Simulation summary

Within r²SCAN, InGa3AlN5 (Imm2) is found to have a calculated minimum direct band gap of 1.636 eV.
Within r²SCAN, Cu3AuAg (#15) is found to have a volume per atom of 14 Å³/atom.